Calculated properties

tetragonal Hg$_5$Cu (P4/mmm, No. 123) by r2SCAN meta-GGA (remark: without LO-TO splitting) => maximum zone-center phonon frequency (no LO-TO splitting) 121 cm^-1
tetragonal TaVSi$_2$P$_2$ (P4mm, No. 99), in the TaVSi$_2$As$_2$ lattice by PET-OMat-S (machine-learned potential) (remark: without LO-TO splitting) => maximum zone-center phonon frequency (no LO-TO splitting) 410 cm^-1
KSc2NbO6 (R3) by r2SCAN meta-GGA (remark: without LO-TO splitting) => maximum zone-center phonon frequency (no LO-TO splitting) 729 cm^-1
orthorhombic LuMoN$_3$ (Ama2, No. 40) by PET-MAD-S 1.6 (machine-learned potential) (remark: without LO-TO splitting) => maximum zone-center phonon frequency (no LO-TO splitting) 886 cm^-1
Al4P3As (R3m) by r2SCAN meta-GGA (remark: without LO-TO splitting) => maximum zone-center phonon frequency (no LO-TO splitting) 466 cm^-1
tetragonal NbTiSi (I4/mmm, No. 139) by HSE06 hybrid DFT (remark: without LO-TO splitting) => maximum zone-center phonon frequency (no LO-TO splitting) 419 cm^-1
RbSeO4 (P-1) by r2SCAN meta-GGA (remark: doubtful: it relaxed to a cell whose proportions differ from the given one's by over 8%; without LO-TO splitting) => maximum zone-center phonon frequency (no LO-TO splitting) 962 cm^-1
trigonal CaCd$_7$O$_8$ (P3m1, No. 156) by DFT (PBEsol) (remark: without LO-TO splitting) => maximum zone-center phonon frequency (no LO-TO splitting) 467 cm^-1
tetragonal Mg$_2$NbPd$_3$ (P4/mmm, No. 123), -1% equibiaxial strain in (100) by HSE06 hybrid DFT (remark: without LO-TO splitting) => maximum zone-center phonon frequency (no LO-TO splitting) 302 cm^-1
In2AlNSb2 (I-4m2) by PET-OMAD-S (machine-learned potential) (remark: without LO-TO splitting) => maximum zone-center phonon frequency (no LO-TO splitting) 378 cm^-1
orthorhombic AlB$_2$As$_2$Sb (Imm2, No. 44) by DFT (PBEsol) (remark: without LO-TO splitting) => maximum zone-center phonon frequency (no LO-TO splitting) 640 cm^-1
trigonal CdHgZn$_2$Te$_4$ (P3m1, No. 156) by DFT (PBEsol) (remark: without LO-TO splitting) => maximum zone-center phonon frequency (no LO-TO splitting) 184 cm^-1